weissbergite (TlSbS₂), (001)-oriented surface, thickness t = 11.2 Å by GGA-PBEsol => surface energy 0.2 J m-2
(112̄0)-oriented Ba2 Cu1 P1 Pd6 surface in R3̄m, thickness t = 10.2 Å by HSEsol (remark: doubtful: it includes the strain energy of another functional's geometry) => surface energy 0.9 J m-2